DFT results

According to DFT (LDA), a (001)-oriented C54 TiSi$_{2}$ surface (6.4 Å thick) has a WF of 4.03 eV. In the lab, TiSi2 (Fddd) shows a work function of 4 eV.
According to r2SCAN+D4, Al$_{3}$InPAs$_{2}$Sb (Amm2, no. 38) has a density of states N(E) averaged over approximately E$_{F}$ ± 0.4 eV of 0.345 states/eV per atom.
At the DFT-PBE level, a (110)-oriented PbBi surface (P4/mmm, no. 123) (5.0 Å thick) shows a density of states N(E) averaged over approximately E$_{F}$ ± 0.2 eV of 0.487 states/eV per atom.
According to MACE-MPA-0 (machine-learned potential), a (010)-oriented BiSeI surface (Pnma, no. 62) (6.3 Å thick) has a specific surface energy of 0.30 J/m².
At the PW91 level, GeSn$_{3}$Si$_{2}$N$_{8}$ (Pm, no. 6) shows an average electron effective mass of 0.25 mₑ.
At the MACE-MPA-0 (machine-learned potential) level, a neutral cobalt-on-silicon antisite defect in CoNiSi$_{4}$ (P4/mmm, no. 123) (24-atom supercell, elemental reference states) shows an energy of formation of 0.61 eV.
According to DFT-PBEsol, a nitrogen dopant on a carbon site in VNbC$_{2}$ (P$\bar{6}$m2, no. 187) (1/18 substitution) has a density of states N(E) averaged over approximately E$_{F}$ ± 0.4 eV of 0.791 states/eV per atom, a degree of spin polarisation around E$_{F}$ of 0.08 % and a largest local magnetic moment (spin contribution) of 0.157 μ_B.
According to DFT-PBEsol, the (11-20) surface of Ga4P2AsSb (R3m) (10.0 Å film) has an average nearest-neighbor distance ⟨d$_{NN}$⟩ of 2.401 Å, an extent of the slab's atomic coordinates along the surface normal of 9.234 Å and a minimum distance between any two atoms of 2.310 Å.